crystal  symmetry  case  theory  mean αL (300–1600 K) from uMLIP molecular dynamics [×10⁻⁶ K⁻¹]
Bi4Ta6Nb12O13  P4/mmm  temperature: 1600  PET-OMat, by classical dynamics  9.1